Computed values

When the reaction CH3* + H* → CH4(g) (recombinative desorption) at two bonded surface atoms (Ga-CH3 and N-H) on otherwise clean Al0.5Ga0.5N(10-10) (1.27 nm² cell) is calculated with r2SCAN+rVV10 (remark: this method missed its lab check on barriers; one random arrangement of the alloy), the E$_a$ is 2.36 eV and the reverse barrier from the adsorbed products is 1.01 eV. We ran rev-vdW-DF2//r2SCAN+rVV10 on the reaction MeOH → OMe* + H* (dissociative adsorption) on pristine RuO$_2$(110) surface (1.18 nm² surface cell) (remark: r2SCAN+rVV10 missed its lab check on barriers; its electronic state is in doubt; r2SCAN+rVV10's magnetism here may be an artefact) and found that its activation energy from the adsorbed state is 0.06 eV, its ΔE‡ measured from the infinitely separated reactants is -1.47 eV and its activation energy of the reverse reaction is 0.19 eV. When the reaction O-H* + SiMe(NMe2)3 → O-SiMe(NMe2)2* + HNMe2 (first ligand exchange) on a-SiO$_2$ at a surface coverage of 4.1 OH/nm² (1.45 nm² supercell) is calculated with rev-vdW-DF2//r2SCAN+rVV10 (remark: r2SCAN+rVV10 missed its lab check on barriers; one patch of a glass that a learned potential made), the activation energy from the adsorbed state is 0.83 eV, the energy of the activated complex with the isolated reactants taken as zero is -0.46 eV, the reverse barrier from the adsorbed products is 1.39 eV and the overall E$_a$ (max. rise from any state to a later state, incl. desorption) is 0.83 eV. We ran r2SCAN+rVV10 on the ligand transfer F* + TiCl4 → Cl* + TiFCl3, which hands Cl to a top Sn atom (originally bonded to 6 F; already with 1 Cl in place of as many F) on SnF$_4$(001) slab (1.65 nm² surface cell) (remark: this method missed its lab check on barriers; a lower path may exist; the saddle may be that of another motion) and found that its activation energy from the adsorbed state is 0.71 eV, its relative energy of the transition state, with the separated reactants as zero is 0.29 eV and its reverse barrier from the adsorbed products is 0.08 eV. When the reaction InMe3 → InMe2* + Me* (dissociative adsorption) on bare monoclinic HfO2(-111) (1.31 nm² cell) is calculated with r2SCAN+rVV10 (remark: this method missed its lab check on barriers; the saddle may be that of another motion), the activation energy from the adsorbed state is 0.29 eV, the energy of the activated complex with the isolated reactants taken as zero is -1.30 eV and the activation barrier for the reverse reaction is 0.10 eV. We ran r2SCAN+rVV10 on the ligand transfer F* + Hhfac → hfac* + HF, which hands hfac to the added Al atom (originally bonded to 5 F) on α-AlF$_3$(01$\bar{1}$2) with a single AlF$_3$ ad-unit (1.92 nm² surface cell) (remark: this method missed its lab check on barriers; a higher saddle may lie on the way; a lower path may exist; the barrier may be largely the molecule's release from another site) and found that its activation energy from the adsorbed state is 2.15 eV, its relative energy of the transition state, with the separated reactants as zero is 0.26 eV and its reverse barrier from the adsorbed products is 0.09 eV. When the reaction O-H* + (O)2GaEt* → (O)3Ga* + C2H6 (later ligand exchange; following O-H* + GaEt3 → O-GaEt2* + C2H6 and then O-H* + O-GaEt2* → (O)2GaEt* + C2H6; the grafted Ga is bonded to two O and one OH of the surface) on hydroxylated α-Al2O3(0001), with 15.3 bridging OH per nm² (1.37 nm² cell) is calculated with RPBE//r2SCAN+rVV10 (remark: r2SCAN+rVV10 missed its lab check on barriers), the E$_a$ is 1.65 eV and the reverse barrier from the adsorbed products is 1.37 eV. When the etch step (*C)3Si• + CH3Cl(g) → (*C)3SiCl + CH3(g) (the dangling bond taking Cl from CH3Cl) on H-covered 4H-SiC(0001) with one adatom bound to each topmost Si (0.98 nm² surface cell) is calculated with r2SCAN+rVV10 (remark: this method missed its lab check on barriers; on the hexagonally stacked one of this polytype's two terraces; semilocal DFT tends to lower or remove radicals' barriers), the activation energy from the adsorbed state is 0.08 eV, the transition-state energy minus the sum of the isolated reactant energies is -0.11 eV, the reverse barrier from the adsorbed products is 1.18 eV and the overall E$_a$ (max. rise from any state to a later one, incl. desorption) is 0.09 eV. We ran RPBE//r2SCAN+rVV10 on the reaction SiH2Cl* → SiH* + HCl(g) (elimination from an adsorbed fragment; the group's Cl leaves with one of its own H atoms) at the two atoms of one dimer (Ge-SiH2Cl and Ge-H) on Si(001)-(2×1) with all other surface sites capped by H (2.36 nm² surface cell) (remark: not checked against measurements) and found that its E$_{act}$, greatest rise from an energy minimum to a first-order saddle point is 2.75 eV. When the reaction NH3(g) → NH2* + H* (dissociative adsorption; NH2 goes to the In atom and H to the P atom) at the two atoms of one dimer (bare In and bare P) on clean InP(001)-(2×4) mixed-dimer reconstruction (2.77 nm² supercell) is calculated with RPBE//r2SCAN+rVV10 (remark: r2SCAN+rVV10 missed its lab check on barriers), the activation energy from the adsorbed state is 1.33 eV, the energy of the activated complex with the isolated reactants taken as zero is 0.93 eV and the activation barrier for the reverse reaction is 0.72 eV. When the reaction CH3* + H* → CH4(g) (recombinative desorption) at two top atoms that face each other across a trough (Al-CH3 and As-H) on otherwise pristine AlAs(110) surface (1.36 nm² supercell) is calculated with r2SCAN+rVV10 (remark: this method missed its lab check on barriers), the E$_a$ is 1.02 eV and the reverse barrier from the adsorbed products is 1.60 eV. We ran r2SCAN+rVV10 on the etch step *GeBr2 + HBr(g) → *GeBr2-Br + H (on 1 O) (HBr splitting its H-Br bond; once the site has reacted with 2 HBr) on bare (110) surface of rutile GeO$_2$ (1.07 nm² surface cell) (remark: not checked against measurements; sensitive to the slab's thickness) and found that its activation energy from the adsorbed state is 1.08 eV, its transition-state energy minus the sum of the isolated reactant energies is 0.55 eV and its ΔE‡_overall (maximum of E$_j$ − E$_i$ with state j after state i) is 1.08 eV. We ran r2SCAN+rVV10 on the etch step (*Si)2(*SiCl)SnCl + Cl2(g) → (*Si)2SnCl2 + *SiCl2 (Cl2 breaking the Sn-Si dimer bond; Sn in place of the reacting Si atom) on chlorine-passivated Si(100)-2×1 surface with one chlorine atom on each dimer atom (1.18 nm² surface cell) (remark: this method missed its lab check on barriers; a lower path may exist; a spin crossing wasn't calculated; a state is metallic, and so sensitive to the k-mesh; its electronic state is in doubt) and found that its activation energy from the adsorbed state is 0.87 eV, its transition-state energy minus the sum of the isolated reactant energies is 0.62 eV and its ΔE‡_overall (maximum of E$_j$ − E$_i$ with state j after state i) is 0.87 eV. When the etch step Br2(g) → Br (on 1 O) + Br (on 1 Ti) (Br2 breaking its Br-Br bond) on bare tetragonal SrTiO3(001), TiO2-ended (1.21 nm² cell) is calculated with ωB97M-V//r2SCAN+rVV10 (remark: not checked against measurements; a lower path may exist), the activation energy from the adsorbed state is 0.32 eV, the relative energy of the transition state, with the separated reactants as zero is -0.14 eV and the activation energy of the reverse reaction is 0.69 eV. When the reaction N-H* + Si(OMe)4 → N-Si(OMe)3* + MeOH (first ligand exchange) on β-Si$_3$N$_4$(0001) surface with 6.0 NH$_2$/nm² and 6.0 NH/nm² (1.50 nm² supercell) is calculated with HSE06-D3(BJ)//r2SCAN+rVV10 with a ωB97M-V cluster correction (remark: r2SCAN+rVV10 missed its lab check on barriers; a higher saddle may lie on the way), the activation energy from the adsorbed state is 1.21 eV, the energy of the activated complex with the isolated reactants taken as zero is 0.51 eV, the reverse barrier from the adsorbed products is 0.85 eV and the overall E$_a$ (max. rise from any state to a later state, incl. desorption) is 1.21 eV. When the reaction TiCl4 → TiCl3* + Cl* (dissociative adsorption) on 0.5 ML O/W(110) in the (2×1) phase with O in threefold hollows (1.13 nm² surface cell) is calculated with r2SCAN+rVV10 (remark: this method missed its lab check on barriers; no saddle was found), the activation energy relative to the initial point of the path is 0.00 eV.